Computed values

a shorted capacitor of monoclinic (P21/c) Hf0.5Zr0.5O2 (001) between Ni(001) electrodes (8 cation planes thick, ordered alloy, clamped to the polar phase's lattice, twofold axis a along the polar phase's long axis, fcc Ni strained to fit the film, abrupt single-domain model) was studied in r2SCAN+rVV10 (remark: not checked against measurements), where its lower principal misfit strain in the electrode fitted to the film (+ tensile, − compressive) equals -3.2 % and its principal strain ε_max of the electrode constrained to the film lattice (negative if compressive) equals 0.8 %.